DFT results

ordered SrTe0.5Se0.5 (P4/mmm) was studied in r2SCAN+D3(BJ) (remark: doubtful: it includes the strain energy of another functional's geometry), where its mixing energy relative to SrSe and SrTe in the Fm-3m structure equals 43.32 meV per atom.